Calculated properties

With r2SCAN, we obtain for Ca4Au3Zn (Pmm2) a cell volume per atom of 25 Å³ per atom.

With PBEsol, we obtain for CoPd₂Ni₄ (R3m) (remark: without LO-TO splitting) a top zone-centre optical mode of 292 1/cm.

With HSE06, we obtain for the (110) NiAu surface (P4/nmm) (thickness t = 8.0 Å) a calculated bandgap energy of 0.0 eV.

Calculations on Cd substituting for Mn in TiMoMn4 (F-43m) (1 in 16) with MS-PBEl (remark: doubtful: it includes the strain energy of another functional's geometry) yield an energy of substitution of 2.2 eV.

With r2SCAN+D3(BJ), we obtain for the (001) α-CV₂ surface (thickness t = 7.5 Å) an electronic density of states near the Fermi level (within about 0.2 eV) of 0.548 states/eV per atom.

With r2SCAN, we obtain for the (101̄0) ThPtAl surface (P6̄2m) (thickness t = 18.7 Å) a nearest-neighbor distance averaged over all atoms of 2.789 Å, a separation of the film's two opposite outermost atomic planes of 17.69 Å and a minimum interatomic distance of 2.595 Å.

With MN15-L, we obtain for Heusler MnCo₂Sn an electronic density of states near the Fermi level (within about 0.4 eV) of 0.684 states/eV per atom, a spin polarisation of the electronic states near the Fermi level of -42.76 % and a largest atomic spin magnetic moment of 3.764 Bohr magnetons. When MnCo2Sn (Fm-3m) is measured, the ordered moment is 3.6 μB (L2_1, for Mn).

With PBEsol, we obtain for the (112̄0) Zr₂O surface (P3̄m1) (thickness t = 6.5 Å) an electronic density of states near the Fermi level (within about 0.2 eV) of 0.816 states/eV per atom.

Calculations on the point defect Ge_Pd in B2 PdCu (Pm3̄m) (substitution level 1/16) with BEEF-vdW (remark: doubtful) yield an electronic density of states near the Fermi level (within about 0.4 eV) of 0.608 states/eV per atom.

Calculations on the point defect Bi_Te (site 7 of 8) in Hg₁₀SSeTe₈ (P1) (substitution level 1/16) with PBE0 yield a calculated E_gap (HOMO-LUMO) of 0.000 eV.

With HSE06, we obtain for the neutral point defect Va_C (site 2 of 2) in Y₈C₄Bi (C2/m) (26-site supercell, all Δμ = 0 relative to the elemental phases) (remark: doubtful: it includes the strain energy of another functional's geometry) a formation energy of 1.5 eV.

Calculations on Mg₁₂W₆O₂₉N (Cm) with optB86b-vdW yield a largest atomic spin magnetic moment of 0.496 Bohr magnetons.

Calculations on the neutral point defect Va_W (site 2 of 2) in TiW₂NbO₈ (Pmmm) (36-site supercell, all Δμ = 0 relative to the elemental phases) with OFR2 (remark: doubtful: it includes the strain energy of another functional's geometry) yield a formation energy of -0.2 eV.

Calculations on the point defect Zr_Ag in tetragonal AgInS₂ (substitution level 1/10) with LDA (remark: doubtful: it includes the strain energy of another functional's geometry) yield an energy of substitution of 0.0 eV.

With r2SCAN+SOC, we obtain for Au₂AgIn (I4̄m2) (remark: doubtful: it includes the strain energy of another functional's geometry) an E_f of -0.1 eV atom⁻¹.

Calculations on LiBaInCl6 (P312) with r2SCAN yield a conduction-band effective mass of 0.74 m_0.

Calculations on the (110) Sc₄AuGa₃ surface (P4/mmm) (thickness t = 11.8 Å) with PBEsol yield a work function φ of 4.0 eV.

With r2SCAN, we obtain for Sr₆AsP₂At₃ (C2/m) (remark: doubtful) a conduction-band effective mass of 0.45 m_0.

Calculations on the (112̄0) InGaAlAs₃ surface (P3m1) (thickness t = 8.2 Å) with HSE06 yield an E_surf of 0.6 J/m2.

With r2SCAN+SOC, we obtain for the (112̄0) AgSnBi surface (R3̄m) (thickness t = 9.0 Å) (remark: doubtful: it includes the strain energy of another functional's geometry) an E_surf of 0.5 J/m2.

With r2SCAN, we obtain for ZnHgGe2P3As (P1) a G_VRH of 44.47 GPa, an E_VRH of 111.7 GPa, a highest zone-center phonon frequency of the computed cell of 384.2 1/cm, a Hg₂Ge₂P₃As–Zn₂Ge₂P₃As mixing energy (C2 endmembers as reference) of 9.061 meV/atom, a Poisson's ratio from the Hill-averaged bulk and shear moduli of 0.256 and a polycrystalline longitudinal elastic wave velocity vl of 4.961 km/s.

With r2SCAN, we obtain for the point defect Gd_Y in AlB2-type YB₂ (P6/mmm) (substitution level 1/18) an electronic density of states near the Fermi level (within about 0.4 eV) of 0.301 states/eV per atom, a spin polarisation of the electronic states near the Fermi level of -0.59 %, a net spin magnetisation per cell of 7.518 Bohr magnetons and a largest atomic spin magnetic moment of 7.089 Bohr magnetons.

Calculations on the (112̄0) PtCuAl surface (P3̄m1) (thickness t = 6.4 Å) with r2SCAN+SOC yield a work function φ of 5.0 eV.

With r2SCAN+SOC, we obtain for the (11-20) surface of Y3PdAg2 (P-3m1) (10.0 Å film) (remark: doubtful: it includes the strain energy of another functional's geometry) an E_surf of 1.1 J/m2.